With PBE, we obtain for K2NiF4-type Sr$_{2}$ZrO$_{4}$ (+1.6% isotropic strain within the (001) plane) an orientationally averaged effective hole mass (harmonic average) of 1.556 m0, an E$_{strain}$ of 5.452 meV atom⁻¹ and an average in-plane stress (σ$_{xx}$ + σ$_{yy}$)/2 (tensile > 0) of 3.494 GPa.